YAl3N4 (space group Cm), antimony atom occupying an aluminum lattice site, ordered alloy, Wyckoff position 2a, coordinated by 4 N at an average distance of 1.96 Å by HSE06 hybrid DFT (remark: a further charge may be stable) -> q_max (stable charge states) 2 e, lowest stable charge state q -2 e
Sb_Mo in Mo3Si(110) (Si-terminated, site depth 1.5 Å), off-site relaxation of Sb by BEEF-vdW on rescaled rev-vdW-DF2 geometries (remark: the same calculation in rev-vdW-DF2 missed its lab check on pure metals) -> energy change on replacing one molybdenum atom with antimony drawn from gaseous SbH3 less 3/2 H2, the removed atom going to solid molybdenum -0.32 eV, solute segregation energy (zero at the corresponding site 4.1 Å deep, negative where this site is more stable) -1.99 eV
O vacancy near the amorphous Al2O3/amorphous InGaZn4O7 interface, 3.0 Å deep in a-Al2O3 from interface 1, bonded to 3 Al, for E_F at the valence band edge of a-InGaZn4O7 and O2 molecules as the reservoir by r2SCAN meta-GGA (remark: one site in one model; includes a wider rearrangement of the stack; not converged with the cell's size; not checked against measurements) -> E^f (q = +1) 5.21 eV
the gas-phase reaction Hf(OEt)4 → HfH(OEt)3 + MeCHO by CCSD(T)//ωB97M-V (remark: not checked against measurements; the saddle lies below the separated products) -> single-step enthalpy barrier at 298 K 210.7 kJ/mol
ZnMe2 adsorbed on hydroxylated β-Ga2O3(010), with 5.8 terminal OH and 5.8 bridging OH per nm², coverage 0.73 per nm², reacted: split into ZnCH3 (on O) and CH3 (on Ga), 1 Zn-C bond opened by rev-vdW-DF2//r²SCAN+rVV10 (remark: not checked against measurements; other products may be lower) -> adsorption energy with surface reaction, referenced to the gas-phase molecule (exothermic negative) -1.06 eV
non-crystalline Ta2O5 with 4.7 surface OH groups per square nanometer, reaction [C4H9S]* + MoO2Cl2 → Cl* + [C4H9S]MoO2Cl at a full inhibitor layer of butanethiol (bound by BuSH + OH* → C4H9S* + H2O; 3.1 per nm²), less one molecule per cell,, 1.27 nm² periodic slab, gas held at 10 Pa by transition-state theory on HSE06-D3(BJ)//r²SCAN+rVV10 (remark: not checked against measurements; one patch of a glass that a learned potential made; the slab has a lower form; with estimated vibrations) -> Arrhenius activation energy referenced to the adsorbed state at 400 °C 0.49 eV, decadic logarithm of the rate coefficient in s⁻¹ for reaction out of the adsorbed state at 400 °C 9.2, log10 of the rate constant of the reverse reaction in s⁻¹ at 400 °C 8.9, E_a for desorption of the gaseous product (Arrhenius, 400 °C) 1.26 eV, log10 of the rate coefficient for desorption of the gaseous product in s⁻¹ at 400 °C 10.1, log10 of the reactive uptake coefficient at 400 °C -0.3
monoclinic HfO2 (space group P2_1/c), titanium in an interstitial position, charge +3, spin 1/2, about C1 symmetry, nucleus: Ti with 6 O at 1.89 to 2.67 Å and 2 Hf at 2.57 to 2.69 Å, part of the defect and with the most spin by r²SCAN on HSE06 geometries (remark: transition-metal guests' couplings missed their lab check; much of the isotropic part may be the PAW potential's error; the orbital term is left out, and may be large; in a test radical the isotropic part was over 25% off the all-electron value) -> ⁴⁷Ti isotropic hyperfine coupling constant -2.36 MHz
wurtzite AlN with 8.33% Lu on the cation sublattice, (0001) film, -3% biaxial strain, Al44Lu4N48 SQS cell, homogeneous polarization switching via the h-BN-like structure by r2SCAN meta-GGA (remark: the same calculation in r2SCAN+rVV10 missed its lab check; real films switch at far lower fields) -> intrinsic coercive field from max. dE/dP along the path, forward switching 51.5 MV/cm, intrinsic coercive field for backward switching, from the steepest slope of the energy path 51.5 MV/cm
acetic acid adsorbed on bare Pd(111), coverage 0.95 per nm², intact by r²SCAN+rVV10 -> shortest O_ads–Pd_surf bond distance 2.18 Å, largest change in d(C–O) from the free to the adsorbed molecule -0.042 Å, largest change in d(O–H) from the free to the adsorbed molecule 0.034 Å, largest Δr(C–C) upon adsorption -0.004 Å
gaseous SiCl2(OEt), name: dichloro(ethoxo)silicon by CCSD(T)//ωB97X-D3(BJ) (remark: not checked against measurements) -> vertical IE 8.47 eV, AIE 7.10 eV, vertical electron affinity (VEA) 1.36 eV, EA_ad 2.57 eV, anion vertical electron detachment energy (VEDE) 3.55 eV
elementary step CH3OH* + * → CH3* + OH* on Si-terminated TaSi2(10-12) by r²SCAN+rVV10//rev-vdW-DF2 (remark: not checked against measurements) -> surface reaction energy ΔE, each adsorbate in its own cell -1.95 eV
gaseous SiMe3(OAc) by PBE0-D3(BJ) -> Si-C bond length (central atom to ligand) 1.859 Å, shortest Si–O bond distance between the central atom and a ligand 1.707 Å, longest silicon-oxygen distance from centre to ligand 2.931 Å, intrinsic atomic orbital charge on the central Si 1.38 e, q(Si) of the central atom from Bader analysis 2.95 e
gas-phase reaction SeCl(NMe2) → SeCl + NMe2 by r²SCAN-D4//PBE0-D3(BJ) (remark: not checked against measurements) -> bond dissociation enthalpy (BDE) at 298 K 216.0 kJ/mol
gas-phase dissociative ionization e⁻ + Mo(NtBu)2(NMe2) → Mo(NtBu)(NMe2) + NtBu⁺ (rearranged) + 2 e⁻ by ωB97M-V//ωB97X-D3(BJ) (remark: not checked against measurements) -> thermochemical reaction threshold ΔE(0 K) 10.71 eV
single Ru_Mo defect on a site 4.0 Å under the stepped (321) surface of Mo by r²SCAN+rVV10 on rescaled rev-vdW-DF2 geometries (remark: the same calculation in rev-vdW-DF2 missed its lab check on pure metals) -> substitutional energy of Ru at the Mo site (μ_Ru and μ_Mo from the pure solids) 0.54 eV
θ-CuAl2 symmetric tilt grain boundary (101)[010] with substitutional Ag on Cu sites, solute concentration per unit boundary area: 1.08 nm⁻² by RPBE (remark: not checked against measurements; a lower structure of the clean boundary exists) -> segregation energy from the same sort of site in bulk CuAl2 (negative if bound) at the most stable site -0.19 eV
gaseous Fe(CO)4(CNMe), name: tetracarbonyl(methyl isocyanide)iron by ωB97M-V//ωB97X-D3(BJ) (remark: not checked against measurements) -> vertical detachment energy of the anion (weakly bound fragments) 3.05 eV
quartz (SiO2) (space group P3_221), silver in an interstitial position, charge +2, spin 1/2, about C2 symmetry, nucleus: Ag with 6 O at 2.06 to 2.50 Å, part of the defect and with the most spin by DD-PBE0 on HSE06 geometries (remark: transition-metal guests' couplings missed their lab check; the orbital term is left out, and may be large) -> a_iso(¹⁰⁷Ag) 5.28 MHz, anisotropic ¹⁰⁷Ag hyperfine constant b (A_∥ = a + 2b) -44.9 MHz
the gas-phase abstraction SiH2Cl2 + CH3 → SiH2Cl + CH3Cl by PW6B95-D3(BJ)//ωB97X-D3(BJ) (remark: the same calculation in ωB97M-V missed its lab check on activation energies) -> 298 K activation enthalpy for the doublet channel measured from the separated-reactant asymptote 123.0 kJ/mol
gas-phase reaction CoCp(CO)(CNMe) → CoCp(CO) + CNMe, CNMe: methyl isocyanide by CCSD(T)//PBE0-D3(BJ) (remark: a large T1 diagnostic) -> bond dissociation enthalpy (BDE) at 298 K 180.7 kJ/mol
vapor-phase SiCl2 insertion into a bond of SiF4 producing SiCl2FSiF3 by ωB97X-D3(BJ) -> silicon–fluorine distance across the broken bond in the product 3.22 Å, Mayer bond order of the broken Si-F bond in the product 0.00, Si-Si distance (new bond in the product) 2.32 Å, Si-Si Mayer bond order (new bond in the product) 0.90, distance between the newly bonded Si and F atoms in the product 1.59 Å, Mayer's bond order for the new silicon-fluorine bond in the reaction product 1.17
amorphous Si3N4, surface groups: 4.3 NH2/nm² + 4.3 NH/nm², reaction Ru(C6H6)(chd) → Ru(C6H6)* + chd (Ru(C6H6)(chd) = (benzene)(1,3-cyclohexadiene)ruthenium) at a full inhibitor layer of acetylacetone (enol) (bound by Hacac + NH2* → C5H7O2* + NH3; 3.4 per nm²), 1.16 nm² periodic slab, gas held at 10 Pa by transition-state theory on rev-vdW-DF2//r²SCAN+rVV10 (remark: not checked against measurements; a structure isn't fully relaxed; from a constrained structure, not a true saddle; its edge-sharing tetrahedra may be unusually reactive; one patch of a glass that a learned potential made; other bonds change too; the slab has a lower form; with estimated vibrations) -> decadic logarithm of the rate coefficient in s⁻¹ for reaction out of the adsorbed state at 250 °C -57.1
Sb_4 on Si(111) terminated with 1 ML CH3, counted as one CH3 per top Si atom, lowest-energy 2D structure, lying flat by r²SCAN+rVV10 -> d_min(Sb-Sb) in the cluster 2.77 Å, d_min(H_surf) 3.22 Å, overall charge state of the cluster from Bader charge analysis 0.05 e, sum of the Hirshfeld spin moments of the cluster atoms 0.0 μB, binding energy of the cluster to the surface, relative to the free cluster in the same frozen geometry (positive if bound) 0.46 eV
gas-phase dissociative electron attachment e⁻ + Ta(vinyl)Cl4 → Ta(vinyl)Cl3⁻ (rearranged) + Cl by PBE0-D3(BJ)//ωB97X-D3(BJ) (remark: not checked against measurements) -> thermochemical reaction threshold ΔE(0 K) 1.54 eV
gaseous AlBr3(py), name: tribromo(pyridine)aluminium by ωB97M-V//ωB97X-D3(BJ) -> proportion of C 2p character in the extra electron's orbital in the optimised anion structure 74 %, proportion of N 2p character in the extra electron's orbital in the optimised anion structure 22 %, r_rms of the extra electron's orbital in the relaxed anion 2.0 Å
aqueous [Ti(C6H5O)(OH)3(H2O)], trigonal bipyramidal, singlet, ligand bound by 1 phenolic O; ligand, in any protonation state: phenolate by B3LYP-D4/C-PCM with 12 explicit outer waters -> mean bond length from Ti to the ligand's phenolic O 1.888 Å, mean Ti–OH bond distance 1.845 Å, mean Ti–O(aqua) distance 2.179 Å, number of solute–outer water hydrogen bonds with the solute as donor 5, number of hydrogen bonds donated to the solute by outer-shell water molecules 4
the reaction PF* → F* + P* on Al/Ir-terminated IrAl(110) by RPBE//rev-vdW-DF2 (remark: an adsorbate has partly split; the saddle has no imaginary mode on a rigid slab; the saddle is mainly another motion than the bond's breaking) -> activation energy (E_a) relative to the adsorbed reactant state 0.28 eV
single gas-phase pair of neutral Ge and Bi atoms, lowest electronic state obtained, classical binary collision, repulsive part of the potential only, germanium on bismuth at rest, incident energy in the lab frame by scalar-relativistic r²SCAN (remark: not checked against measurements) -> nuclear stopping cross section per target atom at a projectile energy of 135 eV 257 eV Å², nuclear stopping cross section per target atom at a projectile energy of 404 eV 502 eV Å², nuclear stopping cross section per target atom at a projectile energy of 1348 eV 960 eV Å², nuclear stopping cross section per target atom at a projectile energy of 4043 eV 1580 eV Å²
A-La2O3, hydrogen in an interstitial position next to hydrogen in an interstitial position, energetically preferred configuration in each charge state by r2SCAN meta-GGA (remark: not checked against measurements) -> (2+/0) charge transition level above the VBM 2.26 eV, pressure coefficient of the energy separation from the VBM up to the (+2/0) level -48 meV/GPa, pressure coefficient of E_C − ε(+2/0) 50 meV/GPa
amorphous In-Ga-Zn oxide (In:Ga:Zn = 1:3:2), interstitial H (charge 0; as H on metal; nearest metals Zn at 1.7 Å, Ga at 2.8 Å, Ga at 2.8 Å, Zn at 3.0 Å and Zn at 3.1 Å) by LAK on r²SCAN geometries (remark: not checked against measurements; a learned potential made the glass; the structure isn't a minimum in HSE06; this form is never the stable one in HSE06) -> overall ESR hyperfine broadening from In, Ga and H nuclei (standard deviation σ) 18.6 mT, RMS field spread σ_B of the whole In, Ga and H EPR hyperfine pattern about its center of gravity (largest single-nucleus contribution excluded) 2.7 mT, spin participation ratio (as a fraction of a cell of about 170 atoms) 0.029
[Au(SO3)(H2O)]⁻ in aqueous solution, linear, singlet, ligand bound by 1 S; ligand, in any protonation state: sulfite by B3LYP-D4/C-PCM with no outer waters -> harmonic frequency of the highest-energy normal mode 3791 cm^-1
gas-phase dissociative ionization e⁻ + MoO2(Me-amd)2 → MoO2(Me-amd)⁺ + Me-amd + 2 e⁻, Me-amd: N,N'-dimethylacetamidinato by PBE0-D3(BJ)//ωB97X-D3(BJ) (remark: not checked against measurements) -> thermochemical reaction threshold ΔE(0 K) 9.98 eV